one Rh adatom on Rh(111) with substitutional Ta at x = 0.25 in the first atomic layer; RPBE (remark: not checked against measurements; the program warned about an electronic state; the added element's arrangement is assumed); activation energy for adatom hopping along the easiest direction: 0.618 eV
one added water molecule (whole or as two hydroxyls) in amorphous Ga-Zn oxide (Ga:Zn = 2:1), at a site beside a void where it rests at charge 0 as two hydroxyls, with O bonded to Ga at 1.87 Å, Zn at 2.12 Å, and O bonded to Ga at 1.92 Å, Zn at 2.05 Å, Zn at 2.16 Å; DD-PBE0 (remark: a learned potential made the glass; not checked against measurements, and a related check on crystals missed; one site in one model; includes a lasting rearrangement of the glass); relative energy of the two-OH form (intact molecule taken as zero): -0.28 eV
dangling bond of O3≡Si• type near the SiO₂/Si₀.₇₅Ge₀.₂₅(110) interface (Si₀.₇₅Ge₀.₂₅ strained to Si), 4.3 Å into the amorphous SiO2 from interface 2, total charge 0, reaction: Si• + NH3 → Si-NH2 + H; HISS (remark: one path at one site in one model; the bonds that change differ from those named; an end point may not be fully relaxed; the products have a lower arrangement; not checked against measurements); FS energy referenced to the separated reactants, neutral dangling bond and gas-phase NH₃: -0.11 eV
the gas-phase reaction Si(nBu)(NMe2)3 → Si(NMe2)3 + nBu; r²SCAN-D4//PBE0-D3(BJ); BDE at 298 K: 333.7 kJ mol⁻¹
gaseous CH2FBr, name: bromofluoromethane; ωB97X-D3(BJ); C–H distance (center to ligand): 1.088 Å; distance between the carbon and fluorine atoms: 1.362 Å; distance between the carbon and bromine atoms: 1.929 Å; Br–C–F interatomic angle: 110 deg; Br–C–H interatomic angle: 107 deg; F–C–H interatomic angle: 109 deg
NO adsorbed on TiN(111), with a full layer of O in the places of the next N, coverage 1.08 per nm², intact; vdW-DF2 (remark: not checked against measurements; an idealized termination; a bond of the surface opens); E_ads (negative for stable adsorption): -1.59 eV
amorphous In₂O₃ (a-In₂O₃), H atom (neighbours In at 1.80 Å (which has 4 O); nearest O at 2.85 and 2.94 Å) at an O vacancy holding one H (charge 0; as H on metal; the missing O was bonded to 3 In; nearest metals In at 2.1 Å, In at 2.5 Å, In at 2.5 Å, In at 3.3 Å and In at 3.6 Å); LAK on r²SCAN geometries (remark: a learned potential made the glass; it may ionize in a larger cell; this form is never the stable one in HSE06); atomic s spin population ρs in the PAW sphere: 0.008 electrons
gaseous NbOBr2, name: dibromooxoniobium; binary-encounter-Bethe (BEB) theory on Hartree-Fock orbitals with an ωB97M-V threshold (remark: not checked against measurements; Hartree-Fock's electronic state may differ from DFT's); peak electron-impact total ionization cross section (TICS): 12.6 Å²; electron energy at which the ionization cross section peaks: 70 eV
α-quartz SiO₂, O-site C, total magnetic moment 0 μB for q = +2 and 1 μB for q = +1; HISS (remark: one charge is never the lowest (negative U); such values missed their lab check); photoluminescence linewidth at 0 K for recombination of a conduction-band electron with the defect in charge state +2: 0.81 eV; PL FWHM (0 K, hole capture, initial charge +1): 0.81 eV
4H-SiC(000-1) passivated with hydrogen except at the sites involved, reaction H(g) + SiH3* → SiH2* + H2(g) (abstraction by a radical) at a surface C atom, hydrogen attached to an adjacent carbon atom, in-plane cell area 0.98 nm²; RPBE//r²SCAN+rVV10 (remark: r2SCAN+rVV10 missed its lab check on barriers; the saddle may be that of another motion); activation energy Ea measured from the adsorbed state: 0.02 eV; energy of the transition state with respect to the infinitely separated reactants: 0.08 eV; reverse activation energy relative to the adsorbed products: 0.88 eV; overall ΔE‡ including the desorption step (greatest rise from any state to any that follows it): 0.08 eV
rock-salt MgO, Mg-site Pt, defect conc. 1E20/cm³, zero charge, 2 unpaired e⁻; r²SCAN + T-matrix and Boltzmann transport (remark: this method missed its lab check; leaves out scattering by the defect's spin or reorientation); κL at 200 K: 50.4 W/mK; κL at 400 K: 29.1 W/mK; κL at 600 K: 19.6 W/mK
self-trapped holes (a peroxide at charge +2) in amorphous In-Zn oxide (In:Zn = 1:2), on atoms within a few Å of an O site at the top of the valence band, originally bonded to Zn at 1.89 Å, Zn at 2.00 Å, In at 2.17 Å, In at 2.51 Å, Fermi level at the conduction band minimum, against the perfect film; HISS (remark: a learned potential made the glass; not checked against measurements, and a related check on crystals missed; a single hole may be bound too weakly; one site in one model); defect formation energy, q = +1: 2.22 eV
amorphous Si₃N₄ with 4.3 NH₂ and 4.3 NH per 100 Å² of surface, reaction N-H* + SiMe2(C2H4CF3)(NMe2) → N-SiMe2(C2H4CF3)* + HNMe2 (SiMe2(C2H4CF3)(NMe2) = (dimethylamino)dimethyl(3,3,3-trifluoropropyl)silane), surface cell area 1.16 nm², p = 10 Pa; transition-state theory on optB88-vdW//r²SCAN+rVV10 (remark: r2SCAN+rVV10 missed its lab check on sticking probabilities; its edge-sharing tetrahedra may be unusually reactive; one patch of a glass that a learned potential made; the slab has a lower form); Arrhenius activation energy of the reaction from the adsorbed state at 250 °C: 1.37 eV; base-10 logarithm of the unimolecular rate constant from the adsorbed state in s⁻¹ at 250 °C: -2.2; log10 of the rate constant of the reverse reaction in s⁻¹ at 250 °C: -3.1; log10 of the fraction of impinging molecules that react at 250 °C: -11.8
amorphous Ga₂O₃ (a-Ga₂O₃), O atom (bonded to 3 Ga at 1.83 to 1.96 Å), melt-quench model no. 1, without defects; LAK on r²SCAN geometries (remark: such values missed their lab check; a learned potential made the glass); NQCC C_Q for ¹⁷O: 5.38 MHz
clean Si(100)-p(2×2) asymmetric-dimer surface after addition of 10.2 Cl/nm², one impact of a neutral 25 eV Ar atom, normally incident, aimed 1.95 Å from Cl at depth 1.1 Å and 1.75 Å from Si at depth 4.3 Å, substrate temperature 0 K, depths relative to the highest substrate atom, negative above it; r²SCAN molecular dynamics (remark: one trajectory, not a mean); projectile KE after 1.2 fs: 25.03 eV; projectile KE after 7.1 fs: 24.97 eV; projectile KE after 13 fs: 24.43 eV; projectile KE after 19.1 fs: 22.42 eV; projectile KE after 25.5 fs: 19.28 eV; projectile KE after 32.4 fs: 18.40 eV
zircon-type HfSiO₄, interstitial H adjacent to interstitial H, charge -2, C2 symmetry, atom: one of the defect's two H, with 2 Si as neighbours; r²SCAN; highest local vibrational mode (LVM) frequency with only this atom allowed to move: 2052 1/cm; Einstein wavenumber along the intermediate principal axis (all other atoms fixed): 1358 1/cm; Einstein-oscillator wavenumber ν̃_E for one atom vibrating along its axis of smallest force constant in an otherwise rigid lattice: 1015 1/cm
CHCN adsorbed on Ni/Si-terminated NiSi(010) (axes b < a < c); optB88-vdW//rev-vdW-DF2 (remark: the same calculation in rev-vdW-DF2 missed its lab check); formation energy E_f with respect to gaseous CH₄, NH₃ and H₂: 3.03 eV
amorphous hydrogenated silicon carbonitride (a-SiCN:H) containing 39 at.% hydrogen (Si₃₆N₂₂C₂₈H₅₄ model), reaction Si-N + H2 → Si-H + H-N of one molecule with one Si-N bond, at one 1.77 Å bond picked for a low product, with the attacked Si bonded to 1 H, 1 N and 2 C, and the leaving N to 1 H and 2 Si at angles of 114° and 121° to the bond, with the molecule beside it, before it reacts; r²SCAN+rVV10 (remark: the glass is a bond-switching model); distance of the departing nitrogen atom from the attacked silicon atom: 1.77 Å; Si(attacked)–H(attacking, from the molecule) distance: 4.20 Å; r(attacking H···transferred H): 0.75 Å; distance between the leaving-group nitrogen and the transferring hydrogen: 4.18 Å
the reaction Ir(cyclo[CCH2CH2CHCHCH2CH2CH])* → Ir* + cyclo[CCH2CH2CHCHCH2CH2CH]* on Ir(111); optB88-vdW//rev-vdW-DF2 (remark: the same calculation in rev-vdW-DF2 missed its lab check; the barrier may be too low, as DFT didn't follow the whole path; a much lower path may exist; DFT didn't follow the whole path); intrinsic activation energy of the surface step, from the adsorbed reactant: 1.72 eV
the aqueous oxidation of the Si-Si bond of Si(OH)3-SiH3 (a cluster model of silicon) by Br2, 3 further explicit waters, etchant at 1 mol/L, one-step oxidation; ωB97M-V/C-PCM//B3LYP-D4 (remark: this method missed its lab check; the change with temperature is unreliable); log10 of the pseudo-first-order Eyring rate constant per bond in s⁻¹ at 80 °C and 1 mol/L etchant: -0.9
bare Cu(100), O atom (in ClMoO2; bonded to Mo, and to 2 Cu of the surface) of reacted MoO2Cl2 (split into ClMoO2 (on Cu) and Cl (on Cu)), coverage 0.99 per nm²; r²SCAN on r²SCAN+rVV10 geometries (remark: other products may be lower); net Bader charge of the oxygen atom in the ground state: -0.97 e; Bader charge of O with the core hole (hole charge included): -0.70 e; Bader electrons gained by the adsorbate upon core-hole creation (overestimates the charge transfer): 0.87
the reaction TiBr4(g) + 2 SiCl4(g) + 6 H2(g) → TiSi2(s) + 4 HBr(g) + 8 HCl(g); ωB97M(2) with measured sublimation enthalpies and rev-vdW-DF2's formation energy of the solid (remark: the same calculation in ωB97M-V missed its lab check); reaction enthalpy at 298 K: 8.59 eV
hydrogen interstitial defect in a-In-Zn-O, In/Zn = 5/1, average over sites; DD-PBE0 (remark: a learned potential made the glass; not checked against measurements); lowest one-hop O–O proton transfer barrier, q = +1: 0.68 eV
PF₃ on Co/Si-terminated CoSi(100) with 15.4 preadsorbed Si atoms per nm², lateral cell area: 1.56 nm²; optB88-vdW//rev-vdW-DF2 (remark: the same calculation in rev-vdW-DF2 missed its lab check on clean surfaces; the layer is metastable); adsorption energy (negative values indicate binding): -0.35 eV
gas-phase dissociative electron attachment e⁻ + SiMe3(NEt2) → SiMe3 + NEt2⁻; r²SCAN-D4//ωB97X-D3(BJ) (remark: not checked against measurements); thermochemical onset at 0 K: 3.05 eV
gaseous CoI(CO)3⁺, doublet, cation of: tricarbonyliodocobalt; ωB97M-V//ωB97X-D3(BJ) (remark: a ground state's spin is unsure); electronic spin-state splitting E_quartet − E_doublet: 0.04 eV
gas-phase reaction SiHMe(OEt)2 → SiMe(OEt) + EtOH; ωB97M-V//PBE0-D3(BJ) (remark: not checked against measurements); heat of reaction at 298 K (ΔH, negative if exothermic): 283.0 kJ mol⁻¹; Gibbs free energy of reaction at 298 K and 1 bar: 228 kJ mol⁻¹; Gibbs free energy of reaction at 500 K and 1 bar: 189 kJ mol⁻¹; Gibbs free energy of reaction at 700 K and 1 bar: 151 kJ mol⁻¹
3-atom Cu cluster on hydroxylated monoclinic HfO2(-111), with 2.3 terminal OH and 2.3 bridging OH per nm², putative global minimum, unreacted with the surface; r²SCAN+rVV10 (remark: this method missed its lab check); average adatom–adatom binding energy per atom of the cluster, isolated-adatom reference (positive = attractive): 1.06 eV; detachment energy of one atom to an isolated adatom: 1.01 eV; formation energy per metal atom (reference: bulk metal): 1.65 eV; Eb/n relative to isolated gas-phase atoms (positive = bound): 2.48 eV
Pt(111)/a-ZrO₂/Pt(111) sandwich structure, at interface 1; LAK (remark: one small model of the interface; run without spin; the same calculation in HSE06 failed its lab check); electron Schottky barrier height at the metal/oxide interface: 2.40 eV
NH adlayer on the Si-terminated ZrSi₂(021) surface (c < a < b), lateral cell area: 0.92 nm²; rev-vdW-DF2 (remark: the surface itself rearranges; at best metastable in rev-vdW-DF2; may be far too high, as forms that rebuild the surface were set aside); surface work function at 17.5 adsorbates/nm²: 5.17 eV; average net Bader charge on each adsorbate at 17.5 nm^-2: -1.39 e
organosilicate glass (SiCOH) with 25% of its bridges as Si-CH₂-Si (Si₃₂C₁₆O₄₈H₃₂ model), reaction Si-C + NH3 → Si-NH2 + H-C of one molecule with one Si-C bond, mean value for 3 representative bonds; r²SCAN on r²SCAN+rVV10 geometries (remark: the same calculation in r2SCAN+rVV10 missed its lab check on reaction energies; the glass is a bond-switching model); ΔEr with respect to the isolated gas molecule and the empty glass host (exothermic if < 0): 0.41 eV
amorphous In-Zn oxide (In:Zn = 1:1), O atom (bonded to 1 In and 3 Zn; 3.09 Å from the defect) at an O vacancy holding one H (charge +1; as H on metal; the missing O was bonded to 4 In; nearest metals In at 2.1 Å, In at 2.2 Å, In at 2.8 Å, Zn at 3.2 Å and In at 3.2 Å); LAK on r²SCAN geometries (remark: such values missed their lab check; a learned potential made the glass; includes a lasting rearrangement of the glass); NQCC C_Q for ¹⁷O: 3.52 MHz